Computed values

## zincblende Ge0.5Si0.5 (F-43m), Ce replacing Ge
DD-RSH-CAM results
distance between Ce and its nearest neighbor Si in the 0 charge state: 2.78 Å
distance of the Ce atom from the lattice site, charge 0: 1.21 Å